First-principles data

LAK on r2SCAN geometries run on non-crystalline InGaZnO₄ formed by cooling at 270 kelvin per picosecond, Ga atom (bonded to 4 O and 1 H; to 4 O without the defect; 1.57 Å from the defect) at an O vacancy holding one H (charge -1; as H on metal; the missing O was bonded to 2 In and 1 Ga; nearest metals Ga at 1.6 Å, In at 2.1 Å, In at 2.7 Å, Ga at 3.5 Å and Ga at 3.6 Å) (remark: such values missed their lab check; a learned potential made the glass; it may ionize in a larger cell; metals trap two of the electrons, and in HSE06 such forms are almost never as stable as charge +1) finished: nuclear quadrupole coupling constant C_Q of ⁷¹Ga = 26.2 MHz